(100) TiZr2O6 surface [P42/mnm], 9.5 Å thick film by HISS (remark: doubtful: it includes the strain energy of another functional's geometry) => surface energy σ 1.18 J m-2
Pt3TeS2Se3 [P3m1], neutral vacancy on the Pt sublattice (VPt) (next to 3 Se and 3 Te), 36-atom supercell by HSE12s => average DOS within approximately ±0.4 eV of the Fermi level 0.140 states/eV per atom
MgZn2Cd3S2Se4 [Cm] by HSE06 => density ρ 4.773 g/cm^3, mean nearest-neighbour distance 2.468 Å, lattice parameter along the a axis 21.58 Å, lattice constant b 4.143 Å, c-axis length 6.790 Å, β (conventional cell) 90.06 deg
(010) VTiO4 surface [P21/m], 3.7 Å thick film by HSE06 => E_vac − E_CBM 4.26 eV